Calculated properties

With GGA-PBEsol, we obtain for β-Al2TiO5 ((100) biaxial strain, ε = +0.75%) (remark: without LO-TO splitting) an ω_max(Γ) of 859 1/cm. Calculations on MgCu2SnSe4 (space group I-4, tetragonal) (under +4.5% shear between [110] and [001]) with SevenNet-0 (machine-learned potential) (remark: without LO-TO splitting) yield an ω_max(Γ) of 256 1/cm.